formula; symmetry; case; theory; remark; formation enthalpy [eV]
SrNiCu2; R3m; neutral Ni vacancy, 32-atom cell, from the pure elements; r2SCAN; -; 0.56
La₂RhNi₈Al; Cmmm; neutral V_La defect, 36 atoms per supercell, pure elements as reference; LDA; doubtful: it includes the strain energy of another functional's geometry; 5.37